Calculated properties

We ran r2SCAN on an O atom (bonded to 2 In, 1 Ga and 1 Zn; to 2 In and 1 Ga without the defect; 2.47 Å from the defect) at interstitial H (charge -1; as a hydroxyl; nearest metals Ga at 2.4 Å, Zn at 2.4 Å, In at 2.5 Å, In at 2.8 Å and Ga at 3.3 Å) in a-InGaZnO4 model prepared by cooling at 3 K/ps (remark: such values missed their lab check; a learned potential made the glass; it may ionize in a larger cell; metals trap two of the electrons, and in HSE06 such forms are almost never as stable as charge +1; includes a lasting rearrangement of the glass) and found that its quadrupole coupling C_Q of ¹⁷O is 1.73 MHz and its field-gradient asymmetry η is 0.86.
When an O atom (bonded to 3 In and 1 Zn; 3.19 Å from the defect) at interstitial H (charge +1; as a hydroxyl; nearest metals In at 2.4 Å, Zn at 2.4 Å, In at 2.7 Å, Zn at 2.7 Å and In at 2.7 Å) in amorphous In-Zn oxide (In:Zn = 1:1) is calculated with LAK on r2SCAN geometries (remark: such values missed their lab check; a learned potential made the glass), the quadrupole coupling C_Q of ¹⁷O is -2.79 MHz.
We ran HSE06 on r2SCAN geometries on an O atom (bonded to 2 Ga and 1 Zn; 3.35 Å from the defect) at an O vacancy (charge 0; the missing O was bonded to 2 In, 1 Ga and 1 Zn; nearest metals In at 1.7 Å, Zn at 1.9 Å, Ga at 2.1 Å, In at 2.7 Å and Zn at 3.7 Å) in amorphous In-Ga-Zn-O (In:Ga:Zn = 2:1:3) (remark: such values missed their lab check; a learned potential made the glass) and found that its quadrupole coupling C_Q of ¹⁷O is 6.08 MHz.
We ran HSE06 on r2SCAN geometries on an O atom (bonded to 2 Ga and 1 Zn; 2.31 Å from the defect) at interstitial H (charge -1; as a hydroxyl; nearest metals Ga at 2.3 Å, Ga at 2.3 Å, Zn at 3.0 Å, Ga at 3.0 Å and Ga at 3.1 Å) in a-Ga-Zn-O (cation ratio Ga:Zn = 5:1) (remark: such values missed their lab check; a learned potential made the glass; the structure isn't a minimum in HSE06; metals trap two of the electrons) and found that its quadrupole coupling C_Q of ¹⁷O is 5.70 MHz.
We ran r2SCAN on an O atom (bonded to 3 In; to 3 In and 1 Ga without the defect; 1.97 Å from the defect) at an O vacancy (charge +2; the missing O was bonded to 2 In and 1 Ga; nearest metals Ga at 2.1 Å, In at 2.2 Å, In at 2.3 Å, In at 3.2 Å and Zn at 3.3 Å) in amorphous In-Ga-Zn-O (In:Ga:Zn = 3:1:1) (remark: such values missed their lab check; a learned potential made the glass; includes a lasting rearrangement of the glass) and found that its quadrupole coupling C_Q of ¹⁷O is 4.85 MHz and its field-gradient asymmetry η is 0.14.
We ran LAK on r2SCAN geometries on an O atom (bonded to 2 Ga and 1 Zn; 2.91 Å from the defect) at interstitial H (charge +1; as a hydroxyl; nearest metals Ga at 2.2 Å, Ga at 2.4 Å, Ga at 2.6 Å, Ga at 3.1 Å and Zn at 3.3 Å) in a-Ga-Zn-O (cation ratio Ga:Zn = 2:1) (remark: such values missed their lab check; a learned potential made the glass) and found that its quadrupole coupling C_Q of ¹⁷O is 5.42 MHz.
When an O atom (bonded to 2 In and 2 Ga; 3.57 Å from the defect) at an O vacancy (charge +2; the missing O was bonded to 3 In and 1 Ga; nearest metals In at 2.4 Å, In at 2.5 Å, Ga at 2.7 Å, In at 2.7 Å and Ga at 3.2 Å) in a-In-Ga-O (cation ratio In:Ga = 1:1) is calculated with LAK on r2SCAN geometries (remark: such values missed their lab check; a learned potential made the glass; the structure isn't a minimum in HSE06), the quadrupole coupling C_Q of ¹⁷O is 2.32 MHz.
We ran HSE06 on r2SCAN geometries on an O atom (bonded to 1 In and 2 Ga; 3.23 Å from the defect) at interstitial H (charge +1; as a hydroxyl; nearest metals Ga at 2.5 Å, In at 2.7 Å, In at 2.8 Å, Ga at 3.1 Å and In at 3.1 Å) in a-In-Ga-O (cation ratio In:Ga = 2:1) (remark: such values missed their lab check; a learned potential made the glass; includes a lasting rearrangement of the glass) and found that its quadrupole coupling C_Q of ¹⁷O is 5.27 MHz.
We ran r2SCAN on an O atom (bonded to 4 In; 3.90 Å from the defect) at interstitial H (charge +1; as a hydroxyl; nearest metals In at 2.7 Å, Zn at 2.7 Å, In at 2.8 Å, In at 2.9 Å and In at 3.2 Å) in a-In-Zn-O (cation ratio In:Zn = 5:1) (remark: such values missed their lab check; a learned potential made the glass; includes a lasting rearrangement of the glass) and found that its quadrupole coupling C_Q of ¹⁷O is -2.03 MHz and its field-gradient asymmetry η is 0.34.
When an O atom (bonded to 1 Ga and 2 Zn; to 1 In, 1 Ga and 2 Zn without the defect; 2.96 Å from the defect) at interstitial H (charge -1; as a hydroxyl; nearest metals Ga at 2.4 Å, Zn at 2.6 Å, In at 3.0 Å, Ga at 3.1 Å and Ga at 3.5 Å) in amorphous In-Ga-Zn-O (In:Ga:Zn = 1:2:1) is calculated with r2SCAN (remark: such values missed their lab check; a learned potential made the glass; it may ionize in a larger cell; metals trap two of the electrons, and in HSE06 such forms are almost never as stable as charge +1; the sign means little, as η is near 1), the quadrupole coupling C_Q of ¹⁷O is 4.60 MHz and the field-gradient asymmetry η is 0.92.
When an O atom (bonded to 3 Ga; 3.37 Å from the defect) at interstitial H (charge +1; as a hydroxyl; nearest metals Ga at 2.3 Å, Zn at 2.5 Å, Ga at 2.7 Å, In at 2.7 Å and Ga at 3.0 Å) in amorphous In-Ga-Zn-O (In:Ga:Zn = 3:2:1) is calculated with HSE06 on r2SCAN geometries (remark: such values missed their lab check; a learned potential made the glass), the quadrupole coupling C_Q of ¹⁷O is 5.91 MHz.
When an O atom (bonded to 2 In and 2 Zn; 3.92 Å from the defect) at interstitial H (charge -1; as H on metal; nearest metals Zn at 1.7 Å, In at 1.9 Å, Zn at 2.6 Å, In at 3.2 Å and In at 3.3 Å) in amorphous In-Ga-Zn oxide (In:Ga:Zn = 5:1:3) is calculated with LAK on r2SCAN geometries (remark: such values missed their lab check; a learned potential made the glass; usually not the lowest form at this charge; includes a lasting rearrangement of the glass), the quadrupole coupling C_Q of ¹⁷O is -2.09 MHz.
When an O atom (bonded to 4 In at 2.10 to 2.19 Å) in amorphous In2O3 (a-In2O3) (melt-quench model no. 7, without defects) is calculated with r2SCAN (remark: such values missed their lab check; a learned potential made the glass), the quadrupole coupling C_Q of ¹⁷O is -1.60 MHz and the field-gradient asymmetry η is 0.47.
When an O atom (bonded to 2 In and 1 Zn; 1.54 Å from the defect) at interstitial H (charge -1; as a hydroxyl; nearest metals In at 2.6 Å, In at 2.6 Å, In at 2.7 Å, In at 2.8 Å and In at 3.1 Å) in amorphous In-Ga-Zn oxide (In:Ga:Zn = 10:1:1) is calculated with LAK on r2SCAN geometries (remark: such values missed their lab check; a learned potential made the glass; it may ionize in a larger cell; metals trap two of the electrons, and in HSE06 such forms are almost never as stable as charge +1; the sign means little, as η is near 1), the quadrupole coupling C_Q of ¹⁷O is 4.61 MHz.
We ran LAK on r2SCAN geometries on an O atom (bonded to 2 In and 1 Zn; 2.88 Å from the defect) at an O vacancy with one H 2.2 Å away (charge -1; as H on metal; the missing O was bonded to 1 In, 1 Ga and 2 Zn; the metals nearest to the vacant site are Zn at 1.4 Å, Ga at 1.5 Å, Zn at 2.0 Å, In at 2.4 Å and Zn at 3.4 Å) in amorphous In-Ga-Zn-O (In:Ga:Zn = 4:2:3) (remark: such values missed their lab check; a learned potential made the glass; it may ionize in a larger cell; metals trap two of the electrons, and in HSE06 such forms are almost never as stable as charge +1) and found that its quadrupole coupling C_Q of ¹⁷O is 3.99 MHz.
We ran HSE06 on r2SCAN geometries on an O atom (bonded to 1 In and 2 Ga at 1.90 to 2.10 Å) in a-In-Ga-O (cation ratio In:Ga = 1:2) (melt-quench model no. 4, without defects) (remark: such values missed their lab check; a learned potential made the glass) and found that its quadrupole coupling C_Q of ¹⁷O is 5.51 MHz.